Computed values

sodium strontium orthoborate (NaSrBO3) (space group P2_1/c), neutral sodium monovacancy, 48-atom cell, μ_i = μ_i(pure element); r2SCAN; formation energy: 4.15 eV
HgZn3Te4 (space group Pmm2), neutral tellurium self-interstitial, 32-atom cell, μ_i = μ_i(pure element); PET-MAD-S 1.6 (machine-learned potential); formation energy: 2.43 eV
Ta2WMo (space group F-43m), neutral tungsten monovacancy, 32-atom cell, μ_i = μ_i(pure element); MS1; formation energy: 4.34 eV
TiTaWRu (space group P4mm), neutral tungsten monovacancy, 32-atom cell, μ_i = μ_i(pure element); r2SCAN; formation energy: 2.73 eV
YMnCo4 (space group F-43m), neutral yttrium monovacancy, 24-atom cell, μ_i = μ_i(pure element); MACE-MPA-0 (machine-learned potential); formation energy: 3.56 eV
CsCd4P3 (space group P4/mmm), neutral hydrogen interstitial defect, 32-atom cell, μ_i = μ_i(pure element); r2SCAN; formation energy: 0.80 eV
Y4SnN2S (space group P-6m2), neutral Y vacancy (site 1 of 2), 32-atom cell, from the pure elements; HSE06 (remark: doubtful: it includes the strain energy of another functional's geometry); formation energy: 2.97 eV
CaLa4Se5 (space group I4/m), neutral C interstitial, 30-atom cell, from the pure elements; PET-MAD-S 1.6 (machine-learned potential); formation energy: 1.65 eV
RhPt6Au (space group P4/mmm), neutral platinum-on-gold antisite defect, 32-atom cell, μ_i = μ_i(pure element); PBEsol; formation energy: -0.25 eV
CaCuO2 (space group Cmmm), neutral Ca vacancy, 32-atom cell, from the pure elements; BEEF-vdW (remark: doubtful: it includes the strain energy of another functional's geometry); formation energy: 7.25 eV
Mg6CdZnO8 (space group C2/m), neutral oxygen monovacancy (site 3 of 4), 32-atom cell, μ_i = μ_i(pure element); BEEF-vdW (remark: doubtful: it includes the strain energy of another functional's geometry); formation energy: 4.27 eV
BaY2O4 (space group Cmcm), neutral O vacancy (next to 3 Y), 28-atom cell, from the pure elements; r2SCAN; formation energy: 7.14 eV
La5Zn2Sn (space group I4/mcm), neutral tin-on-zinc antisite defect, 32-atom cell, μ_i = μ_i(pure element); r²SCAN+SOC (remark: doubtful: it includes the strain energy of another functional's geometry); formation energy: -1.46 eV
TiCuAl5 (space group R3m), neutral oxygen interstitial defect, 28-atom cell, μ_i = μ_i(pure element); PBEsol; formation energy: -3.10 eV
Li3LaAt6 (space group C2), neutral lithium monovacancy (site 1 of 3), 30-atom cell, μ_i = μ_i(pure element); HSE06 (remark: doubtful: it includes the strain energy of another functional's geometry); formation energy: 3.45 eV
ZnTe2V2O10 (space group P-1), neutral tellurium monovacancy, 30-atom cell, μ_i = μ_i(pure element); revTPSS (remark: doubtful: it includes the strain energy of another functional's geometry); formation energy: 5.85 eV